Task: estimate the PBEsol result for Hg5SSe4 [R3m] (-2% uniaxial strain along [0001]).
Answer: lattice parameter along the a axis 4.336 angstrom, cell length c 51.76 angstrom, density ρ 7.987 g/cm³, mean NN distance 2.620 angstrom, shortest Se nearest-neighbour distance 2.644 angstrom and first-shell Se bond distance (max.) 2.659 angstrom

Q: What does PET-OMat-S (machine-learned potential) give for BaPbSn2O6 [Amm2]?
A: The volume is 15 Å^3/atom.

Q: What does PET-OMAD-S (machine-learned potential) give for B1 zinc sulfide?
A: The E − E(P63mc, form 1) is 269.8 meV per atom.

Q: What does MS2 give for ZrWSn2Se4S4 [C2/m] (remark: doubtful: the average over energy may be far from the value at the Fermi level itself, and can even change the other way)?
A: The N(E) within ~0.4 eV of E_F is 0.425 states/eV per atom.

Q: What does PET-OMAD-S (machine-learned potential) give for NbSTe [R3m]?
A: The E_f is -0.8 eV per atom.

Q: What does rev-vdW-DF2 give for Pb3Ge7 [R3m]?
A: The E_f is 0.2 eV per atom.

Task: estimate the r2SCAN result for KSrNbTaO6 [F-43m] (on the lattice of KSrNbBiO6).
Answer: mean NN distance 2.251 angstrom and mean distance d_avg of the 6 nearest atoms from the Ta site 2.072 angstrom

Task: estimate the PBE result for CoCuAl [P3m1].
Answer: lattice parameter along the a axis 2.666 angstrom, cell length c 6.093 angstrom, density ρ 6.620 g/cm³ and mean NN distance 2.500 angstrom